1. BaSr3Ti4O12 [P4/mmm]: r2SCAN+U G 119 GPa, Young's modulus E 293 GPa
2. Ba1 O3 Si1 [P2<sub>1</sub>/c, No. 14]: r²SCAN G 35 GPa, Young's modulus E 90 GPa
3. Sb2 Sn1 Te3 [P-3m1, No. 164]: r2SCAN+rVV10 G 8 GPa, Young's modulus E 22 GPa
4. Hf1 Ni4 Sb4 Zr2 [P-42m, No. 111]: r²SCAN G 68 GPa, Young's modulus E 170 GPa
5. Ca1 Zn12 [I4/mmm, No. 139]: r²SCAN G 47 GPa, Young's modulus E 119 GPa
6. La2 O3 Y1 [C2/m, No. 12]: r2SCAN+rVV10 G 78 GPa, Young's modulus E 194 GPa
7. ordered Au<sub>3</sub>Cd<sub>0.5</sub>Zn<sub>1.5</sub> [P2<sub>1</sub>/m, No. 11]: r²SCAN G 22 GPa, Young's modulus E 63 GPa
8. half-Heusler LiZnN: r²SCAN G 95 GPa, Young's modulus E 229 GPa
9. sulvanite-type Cu<sub>3</sub>TaSe<sub>4</sub> [P-43m, No. 215]: r2SCAN+rVV10 G 26 GPa, Young's modulus E 64 GPa
10. Ruddlesden-Popper Sr2TiO4 [I4/mmm]: r2SCAN+rVV10 G 84 GPa, Young's modulus E 212 GPa
11. Ba1 Ge2 Rh3 [Imma, No. 74]: r²SCAN G 68 GPa, Young's modulus E 174 GPa
12. Be1 Cr8 F48 Mg3 [P-1, No. 2]: r2SCAN+U+rVV10 G 21 GPa, Young's modulus E 49 GPa
13. NaLiBi2 [P4/mmm]: r²SCAN G 14 GPa, Young's modulus E 37 GPa
14. B6 Na1 [Pm-3m, No. 221]: r²SCAN G 88 GPa, Young's modulus E 219 GPa
15. Sr3Ir [R-3]: r2SCAN+rVV10 G 6 GPa, Young's modulus E 16 GPa
16. As1 Bi1 Se3 [R3m, No. 160]: r2SCAN+D4 G 18 GPa, Young's modulus E 45 GPa
17. Ca3 N4 U1 [I4/mmm, No. 139]: r²SCAN G 80 GPa, Young's modulus E 199 GPa
18. Ag2 C4 N4 S4 Zn1 [C2/c, No. 15]: r2SCAN+rVV10 G 8 GPa, Young's modulus E 20 GPa
19. Hf1 N4 Zr2 [Pnma, No. 62]: r²SCAN G 101 GPa, Young's modulus E 262 GPa
20. H2 Na1 O2 Rb1 [I4/mcm, No. 140]: r2SCAN+rVV10 G 17 GPa, Young's modulus E 44 GPa
21. Er1 N1 O4 [Aem2, No. 39]: r2SCAN+rVV10 G 34 GPa, Young's modulus E 83 GPa
22. Bi3 Se3 Te1 [P2<sub>1</sub>/m, No. 11]: r2SCAN+rVV10 G 10 GPa, Young's modulus E 28 GPa
23. chalcopyrite CuGaTe<sub>2</sub>: r²SCAN G 28 GPa, Young's modulus E 72 GPa [experimental value: Young's modulus = 60.4 GPa (chalcopyrite, ultrasound)]
24. Ca2 Co3 O8 [C2/m, No. 12]: r²SCAN G 61 GPa, Young's modulus E 161 GPa